Calculated properties

- V2Hf2O7 (C2/m): PBEsol atomic volume 13 A^3/atom
- CCl2F3I (Cmce, orthorhombic), uniaxial strain ε = +1.2% along [001]: r2SCAN+D3(BJ)-ATM (remark: doubtful) conduction-band effective mass 3.20 m_e
- Ti3SSe3Te2 (P3m1): rev-vdW-DF2 ΔE_f -1.1 eV per atom
- N5Ti3VW (R3m, rhombohedral): HSEsol theoretical bandgap energy 0.0 eV